Computed values

Al5P2SbAs2 in C2 | DFT (LDA) (remark: doubtful: it includes the strain energy of another functional's geometry) | ΔH_mix relative to Al5P2As3 (C2) and Al5P2Sb3 (C2) 7.903 meV per atom